First-principles data

At the r2SCAN+rVV10 level, mercury diiodide (space group P-3m1) shows a formation energy of -0.29 eV per atom. In experiments on HgI2 (P42/nmc), the formation enthalpy is -105 kJ/mol, or -0.363 eV/atom (298 K). At the r²SCAN level, As₄Te₄ (space group P2₁/c) shows a shear modulus of 6 GPa and a Young's modulus of 15 GPa. According to r²SCAN, SrIr₂O₅ (space group Pm) has a formation energy of -1.42 eV per atom. At the r²SCAN level, SrAgNbO₄ (space group Cccm) shows a volume of 15.2 Å³ per atom. At the r²SCAN level, Fe₃CuAl₄ (space group I4/mmm) shows a bulk modulus of 124 GPa. At the r²SCAN level, β-niobium hemicarbide shows a shear modulus of 126 GPa and a Young's modulus of 323 GPa. According to r2SCAN+rVV10, Hg₃AsSe₄I (space group P6₃mc) has a net magnetic moment of 0.00 μB per atom. According to r2SCAN+rVV10, α-MnTe (space group P63/mmc) has a density of 6.28 g/cm³, an energy above competing phases of 12 meV/atom and a cohesive energy of 3.52 eV/atom. In experiments on it, the density is 6 g/cm³ (hexagonal, 298 K) and the cohesive energy is 585 kJ/mol, or 3.03 eV per atom (heats of formation). At the HSE level, La₂CuTiO₆ (space group C2/c) shows a volume of 12.7 Å³ per atom. At the r2SCAN+rVV10 level, Bi₂RuO₇ (space group P-1) shows a formation energy of -1.09 eV per atom. At the r2SCAN+U level, AgV₂O₅ (space group Pna2₁) shows a density of 4.41 g/cm³ and an energy above competing phases of 48 meV/atom. At the r²SCAN level, Ho2(SO4)3 (space group Pbcn) shows a volume of 16.1 Å³ per atom. According to r²SCAN, Ti9C2O4 (space group P-3c1) has a density of 5.06 g/cm³, an energy above competing phases of 66 meV/atom, a cohesive energy of 6.39 eV/atom and a states at Fermi level of 0.45 per eV per atom. According to r²SCAN, YGe₃N₅ (space group P2₁3) has a formation energy of -0.42 eV per atom. According to HSE, CaNb₂O₄ (space group Pbcm) has a calculated band gap of 2.14 eV. According to r²SCAN, Zn3InSi (space group P4/mmm) has a density of 6.34 g/cm³, an energy above competing phases of 153 meV/atom, a cohesive energy of 2.15 eV/atom and a states at Fermi level of 0.25 per eV per atom. At the a photovoltaic cell's simulation (drift-diffusion, with HSE06's gap and AMSET on r2SCAN's bands) level, ZnAlAsTe (space group R3m) (light: sun, lifetime: 1, gap: HSE06, bands: semilocal) shows a cell efficiency in sunlight of 17.5 %, an open-circuit voltage in sunlight of 0.96 V, a short-circuit current per watt in sunlight of 227 mA/W and a fill factor in sunlight of 80 %. According to PBEsol+DMFT at 600 K with a fixed double counting, Co₂Pd₅PbSeS (space group I4mm) (double counting: fixed, bands: pbesol, kelvin: 600) has a magnetic ions' share of the states at the poorer edge of the gap by DMFT, taken as 0 if there is no gap or a wide band sets it of 0.00 %. At the HSE level, BiRuO₄ (space group P1) shows a calculated band gap of 1.76 eV. According to r²SCAN, Sr4Y4Mn2Fe3Zr3O24 (space group P21/c) has a density of 5.59 g/cm³, an energy above competing phases of 31 meV/atom, a cohesive energy of 6.31 eV/atom and a states at Fermi level of 0.02 per eV per atom. At the r2SCAN+rVV10 level, Ca₂C (space group P4₂/mnm) shows a net magnetic moment of 0.00 μB per atom. At the r²SCAN level, WFeB (space group Pnma) shows a bulk modulus of 286 GPa. At the r²SCAN level, SrCoSc2S6 (space group Cm) shows a calculated band gap of 0.00 eV. At the r2SCAN+rVV10 level, Ni2Sc2Te5 (space group C2/m) shows a largest atomic moment of 0.54 μB, a magnetisation of 0.00 T, a size of the spin polarisation at Fermi level of 0.00 % and a lead of parallel spins over the best other order of -9 meV per magnetic atom. At the HSE level, Ba₂MgIrO₆ (space group Fm-3m) shows a largest atomic moment of 1.20 μB, a magnetisation of 0.00 T and a lead of parallel spins over the best other order of -39 meV per magnetic atom. At the r2SCAN+rVV10 level, BiGeRuO₇ (space group Cc) shows a largest atomic moment of 1.08 μB, a magnetisation of 0.00 T and a lead of parallel spins over the best other order of -201 meV per magnetic atom. At the r2SCAN+U level, Ni₃SiO₅ (space group P2₁/m) shows a formation energy of -1.54 eV per atom. According to HSE, MnV4O5 (space group C2/m) has a net magnetic moment of 0.00 μB per atom. At the r²SCAN level, Sr2Ca3O5 (space group P21/m) shows a volume of 15.1 Å³ per atom. At the r²SCAN level, Ca2La3Ge5 (space group Cmcm) (remark: the magnetic order is undecided) shows a net magnetic moment of 0.02 μB per atom. According to r²SCAN, molybdenum(II) oxide (space group R3m) has a calculated band gap of 0.00 eV. At the r²SCAN level, Ga₅Ge₂ (space group C2/m) shows a formation energy of 0.04 eV per atom.